{"formula": "CsTi₃Si₂O₂₅P₆", "sg": "No. 15", "xc": "r2SCAN+U", "energy above the hull (EAH) [meV per atom]": 0.0, "ρ [g/cm^3]": 2.95}
{"formula": "Zr₆As₂O", "sg": "No. 12", "xc": "r2SCAN", "single-crystal elastic constant C11 [GPa]": 199, "single-crystal elastic constant C12 [GPa]": 107, "single-crystal elastic constant C13 [GPa]": 97.4, "single-crystal elastic constant C22 [GPa]": 211, "single-crystal elastic constant C23 [GPa]": 116, "single-crystal elastic constant C33 [GPa]": 222}